First-principles data

compound, case, theory, remark, "energy change from the bare film (per HCl taken up, negative if favorable) [eV]"
isolated slab with 8 metal-atom layers built from bulk ferroelectric Pca21 Hf0.5Zr0.5O2 in the (101) orientation, "polar axis c, Hf and Zr in alternate planes, with 3 HCl taken up on each face per 37 Å² cell", r2SCAN+rVV10, not checked against measurements; includes the effect of the field from its faces' net charge; the bare film is only metastable; it may have no barrier to the lower form; only metastable, -1.623